First-principles data

| Formula | Symmetry | System | Theory | Calculated band gap [eV] |
|---|---|---|---|---|
| AgLiTa2O6 | Cmmm, orthorhombic | - | GW (G₀W₀@PBE) | 2.97 |
| BiAlSe3 | R-3c, rhombohedral | on the lattice of YAlSe3 | DFT (PBEsol) | 0.00 |